{"formula": "hexagonal K3Bi", "sg": "P63/mmc", "xc": "r2SCAN+rVV10, Reuss's bound at 300 K", "vdW-corrected r2SCAN Reuss bound on the bulk modulus at T = 300 K [GPa]": 11.4}
{"formula": "wurtzite MgTe", "xc": "r2SCAN+rVV10, Reuss's bound at 300 K", "vdW-corrected r2SCAN Reuss bound on the bulk modulus at T = 300 K [GPa]": 37.8}
{"formula": "CuGeAsTe", "sg": "R3m", "xc": "r2SCAN+rVV10, Reuss's bound at 300 K", "vdW-corrected r2SCAN Reuss bound on the bulk modulus at T = 300 K [GPa]": 63.2}
{"formula": "pilsenite (Bi4Te3)", "xc": "r2SCAN+rVV10, Reuss's bound at 300 K", "vdW-corrected r2SCAN Reuss bound on the bulk modulus at T = 300 K [GPa]": 29.7}
{"formula": "VTe4", "sg": "P4/mcc", "xc": "r2SCAN+rVV10, Reuss's bound at 300 K", "vdW-corrected r2SCAN Reuss bound on the bulk modulus at T = 300 K [GPa]": 33.6}
{"formula": "ZnAl2GeN4", "sg": "I-42m", "xc": "r2SCAN+rVV10, Reuss's bound at 300 K", "vdW-corrected r2SCAN Reuss bound on the bulk modulus at T = 300 K [GPa]": 196.8}
{"formula": "Er4Sb3", "sg": "I-43d", "xc": "r2SCAN+rVV10, Reuss's bound at 300 K", "vdW-corrected r2SCAN Reuss bound on the bulk modulus at T = 300 K [GPa]": 73.8}
{"formula": "Bi-I", "xc": "r2SCAN+rVV10, Reuss's bound at 300 K", "vdW-corrected r2SCAN Reuss bound on the bulk modulus at T = 300 K [GPa]": 28.2, "experiment": "bulk modulus = 31.5 GPa (300 K)"}